Simulation summary

r2SCAN predicts that pyrite-type SnO2 (Pa-3) has a ρ of 7.54 g/cm3, a formation energy with respect to competing phases of 99 meV atom⁻¹ and a cohesive energy (E_coh) of 4.75 eV/atom. Measurements on SnO2 (P42/mnm) find a cohesive energy of 1381.1 kJ/mol, or 4.7714 eV per atom (atomisation enthalpy at 298 K). Measurements on SnO2 (rutile, P42/mnm) find a density of 6.85 g/cm³. r2SCAN predicts that CuFe2InSe4 (I-42m) has a shear modulus G of 20 GPa and a Young's modulus E of 55 GPa. HSE06 predicts that Nb2O3F3 (Cmm2) has a net magnetization of 0.00 μ_B/atom. Boltzmann equation in r2SCAN predicts that Y4GeSi3O14 (Pm, No. 6) (temperature: 300) has an orientationally averaged κ_lat at 300 K from r2SCAN of 6.6 W/m·K, a lowest directional κL at 300 K (r2SCAN, phonon BTE) of 6.28 W/m·K, a r2SCAN Boltzmann-transport lattice thermal conductivity anisotropy (highest/lowest direction) at 300 K of 1.12, a mean phonon Γ/ω at 300 K (r2SCAN BTE) of 1.65 % and an off-diagonal share of the lattice thermal conductivity at 300 K from r2SCAN Boltzmann transport of 5.30 %.